DFT results

formula, system, functional, hole mass (harmonic mean over directions) [m_e]
tetragonal SnF₂, -, DFT-PBEsol, 1.711
ordered MoSe₀.₅S₁.₅, "nanosheet, strained +1.6% along both in-plane axes", PW91, 0.406